Simulation summary

Q: What does vdW-DF3-opt1 give for Au5NiBi (P4/mmm)?
A: The theoretical electronic band gap is 0.00 eV.